Simulation summary

At the r²SCAN level, tetragonal Ni$_{4}$YbP$_{2}$(221) surface in P4$_{2}$/mnm (spin-paired calculation) shows a surface energy of 1.64 J/m2.